First-principles data

Cd3HgSTe3 (space group Ima2, No. 46) by revPBE+D3 → volume per atom 31.8 Å³/atom